Computed values

crystal  space group  case  functional  remark  max. power factor/τ (T = 300 K) [×10¹⁰ W/(m K² s)]  max. power factor/τ (T = 600 K) [×10¹⁰ W/(m K² s)]  max. power factor/τ (T = 900 K) [×10¹⁰ W/(m K² s)]
Mg(BF4)F  C2/c  mobile holes (h⁺)  HSE06 + SOC  The holes are so heavy that they may hop rather than move in bands, which the calculation assumes  3.7  2.9  2.3
Cs2AgSbCl6 double perovskite  Fm-3m  holes  HSE06 + SOC  -  14  36  52